Calculations on HfNb2Te9 (P21/m) with optB86b-vdW yield a net magnetic moment of 0.0 μB per atom.
Calculations on Sc3C2Br (P-3m1) with r2SCAN yield a share of the equilibrium shape on its main form of face of 53 %, an elongation of the equilibrium shape of 1, a sphericity of the equilibrium shape of 0.71 and a formation energy of a 5 nm particle of -0.943 eV per atom.